{"formula": "3C-SiC", "sg": "F-43m, No. 216", "case": "Pt(Si), 3C polytype, charge +1, spin 1/2, about C1 symmetry, nucleus: Si with 4 C at 1.88 Å, 3.1 Å from the atom with the most spin", "xc": "HSE06", "remark": "the isotropic part lacks core polarization", "isotropic hyperfine constant a(²⁹Si) [MHz]": 13.9, "anisotropic ²⁹Si hyperfine constant b (A∥ = a + 2b) [MHz]": 0.30}
{"formula": "diamond cubic Si", "sg": "Fd-3m", "case": "Cl on Si's site, charge 0, spin 1/2, about C1 symmetry, nucleus: Si with 4 Si at 2.35 to 2.36 Å, 3.65 Å from the atom with the most spin", "xc": "PBEsol on HSE06 geometries", "remark": "may be spin-contaminated; the isotropic part lacks core polarization", "isotropic hyperfine constant a(²⁹Si) [MHz]": -18.6, "anisotropic ²⁹Si hyperfine constant b (A∥ = a + 2b) [MHz]": -1.62}
{"formula": "zinc-blende Si0.5Ge0.5", "sg": "F-43m, No. 216", "case": "Cr(Si), an ordered alloy, charge -1, spin 3/2, about C3v symmetry, nucleus: Si with 4 Ge at 2.37 to 2.41 Å, 3.87 Å from the atom with the most spin, mean of 3 alike", "xc": "HSE06", "remark": "may be spin-contaminated; the isotropic part lacks core polarization", "isotropic hyperfine constant a(²⁹Si) [MHz]": -3.70, "anisotropic ²⁹Si hyperfine constant b (A∥ = a + 2b) [MHz]": 0.31}
{"formula": "beta-Si3N4", "case": "Si(N)–Mg(Si) complex, charge 0, spin 1/2, on the N site with 3 Si at a mean 1.73 Å, about Cs symmetry, nucleus: Si with 3 N at 1.74 to 1.77 Å and 1 Mg at 2.45 Å, 3.11 Å from the atom with the most spin", "xc": "PBEsol on HSE06 geometries", "remark": "the isotropic part lacks core polarization", "isotropic hyperfine constant a(²⁹Si) [MHz]": -502, "anisotropic ²⁹Si hyperfine constant b (A∥ = a + 2b) [MHz]": -31.0}